Task: estimate the RPBE result for diffusion of Rh along the (101̄1)[12̄10] symmetric tilt GB in hcp Ru (remark: the same calculation in r2SCAN missed its lab check).
Answer: E_m of the substitutional Rh–Ru vacancy pair along [12̄10] 1.78 eV and E_m of the substitutional Rh–Ru vacancy pair along [101̄2̄] 2.31 eV